Computed values

formula  space group  system  functional  result
GeSi7  Pmn21  Sn substituting for Ge, 1 in 4  DFT (PBEsol)  calculated widest gap near the Fermi level 0.234 eV; calculated gap between filled and empty levels 0.234 eV
rubidium hexatitanate (Rb2Ti6O13)  C2/m, no. 12  Vac(O)[0] (site 3 of 7), calculated in a cell of 42 atoms  HSE06 hybrid DFT  calculated widest gap near the Fermi level 2.847 eV; calculated gap between filled and empty levels 0.906 eV; net spin moment of the cell 2 μB; largest spin moment on one atom 0.522 μB
GaAl2P2Sb  Imm2, no. 44  Vac(Al)[0] (next to 4 P), calculated in a cell of 30 atoms  HSE06 hybrid DFT  calculated widest gap near the Fermi level 1.226 eV; calculated gap between filled and empty levels 0.000 eV
kesterite Cu2ZnGeTe4  -  B(Ge), sublattice concentration 1/4  DFT-LDA  calculated widest gap near the Fermi level 0.413 eV; calculated gap between filled and empty levels 0.000 eV